DFT results

Q: What does WC give for LiRhO2 (R-3m)?
A: The volume is 12 Å³ per atom.